First-principles data

We ran DFT (LDA) on orthorhombic VMoN₂ (space group #38) and found that its DOS within ~0.2 eV of EF is 0.481 states/eV per atom.
We ran DFT-r2SCAN on orthorhombic InGaPSb (space group #31) and found that its DOS within ~0.2 eV of EF is 0.017 states/eV per atom.
When hexagonal NbTiRuC (space group #187) is calculated with optB88-vdW, the DOS within ~0.2 eV of EF is 0.630 states/eV per atom.
When Ta2Al (space group Cmcm) is calculated with DFT-PBEsol, the DOS within ~0.2 eV of EF is 0.695 states/eV per atom, the direction-averaged Drude plasma frequency is 4.017 eV and the product of resistivity and electron mean free path, averaged over directions is 12.82 10⁻¹⁶ Ω m².